DFT results

* GeSb2STe3, sheet, εyy = +3%, other strain components zero, y in-plane and ⊥ shortest lattice vector: GGA-PBEsol (remark: doubtful) electron affinity 4.8 eV
* Al3As2Sb [Cm], +1% biaxial strain in the (001) plane: GGA-PBEsol mean electron mass 0.34 electron masses
* ZrSnS4, sheet, -0.5% equibiaxial in-plane strain: HSE06@PBE calculated smallest direct gap 1.917 eV
* Cs4Ni3ZnF12 [#166]: r²SCAN net moment 0.3 μB per atom